Calculated properties

According to GGA-PBEsol, the band of the bend of OH bonded to Si (mixed with the Si-O stretch of OH bonded to Si; motion of the slab's own bonds; one mode per cell) at the reacting site before the step O-H* + SiMe3(NMe2) → O-SiMe3* + HNMe2 on silylated α-cristobalite SiO₂(101) (OSiMe3 coverage 2.4 nm⁻², OH coverage 2.4 nm⁻²) (1.6 nm² supercell) (remark: such values missed their lab check in r2SCAN+rVV10; one of several forms of this termination; less sure, as it couples to atoms that were held) has a harmonic vibrational frequency of 842 1/cm.